Calculated properties

We ran DD-r²SCAN on a palladium-for-hafnium substitution (PdHf) in monoclinic HfO₂ (net magnetization 1 μB (q = -1), 0 μB (q = -2), metastable geometry for q = -2) (remark: a lower electronic state was found; such values missed their lab check) and found that its relaxation energy in charge state -1, from the equilibrium geometry of charge state -2 is 1.10 eV, its Huang–Rhys factor S for relaxation in charge state -1 from the geometry of charge state -2 is 26, its effective phonon energy at charge -1, -1/-2 configuration coordinate is 36 meV, its relaxation energy in charge state -2, from the equilibrium geometry of charge state -1 is 1.12 eV, its Huang–Rhys factor S for relaxation in charge state -2 from the geometry of charge state -1 is 29 and its effective phonon energy at charge -2, -1/-2 configuration coordinate is 33 meV.